First-principles data

a substrate-free Hf0.5Zr0.5O2 film with a thickness of 6 cation layers, cut parallel to the (100) plane of the polar Pca21 crystal (polar axis: c, cation order: alternating Hf/Zr planes, cell: 1×2, adsorbates: none) was studied in HSE06 on r²SCAN+rVV10 geometries (remark: not checked against measurements), where its surface energy (mean of both faces) equals 1.45 J/m², its energy relative to the bulk monoclinic (P21/c) phase equals 450.7 meV per cation, its energy of the crystal that it was cut from relative to the bulk monoclinic (P21/c) phase equals 66.5 meV per cation and its vacuum level at the polarization's positive face minus that at its negative face equals -0.19 eV.
an unsupported (111) nanosheet comprising 5 cationic layers of orthorhombic Pbcn-ZrO2 (indexing cell 5.0 Å × 5.6 Å × 5.2 Å, HF uptake of 1 per 48 Å² per side) was studied in r²SCAN+rVV10 (remark: not checked against measurements; the Pbcn crystal isn't quite a minimum; it may have no barrier to the lower form; only metastable), where its surface energy (mean of both faces, relative to the crystal and free HF at 0 K) equals 0.70 J/m², its energy relative to the bulk monoclinic (P21/c) phase and free HF at 0 K equals 351.8 meV per cation, its energy change from the bare film (per HF taken up, negative if favorable) equals -2.523 eV and its energy above the lowest structure found for this film equals 68 meV per cation.
Within PBEsol on r²SCAN+rVV10 geometries, a substrate-free HfO2 film 4 cation layers thick, cut parallel to the (110) plane of the tetragonal P42/nmc crystal (3.6 × 3.6 × 5.2 Å cell setting, bare surfaces, lateral lattice parameters relaxed under symmetry constraints, areas from the unrelaxed slab) (remark: not checked against measurements; keeps its phase only while its symmetry is held) is found to have a surface energy (mean of both faces) of 2.06 J/m², an energy relative to the bulk monoclinic (P21/c) phase of 971.2 meV per cation and a magnitude of the difference between its faces' vacuum levels of 0.00 eV.